Calculated properties

Cs3RbV2O7 (C2/m) by r²SCAN → mean electron effective mass 4.70 m_e
RbSi3BO8 (C2) by r²SCAN → mean electron effective mass 0.51 m_e
Ba3HfSn2O9 (P-3m1) by r²SCAN → mean electron effective mass 0.33 m_e
Sr3AgSbO6 (R-3c) by r²SCAN → mean electron effective mass 0.39 m_e
Li2AgAlF6 (R3) by r²SCAN → mean electron effective mass 0.66 m_e
C8H8N2O2S4Zn (P-1) by r2SCAN+rVV10 → mean electron effective mass 7.00 m_e
antifluorite Li2Se (Fm-3m) by r²SCAN → mean electron effective mass 0.38 m_e
C18H12ClN2O2Rh (P-1) by r2SCAN+rVV10 → mean electron effective mass 4.80 m_e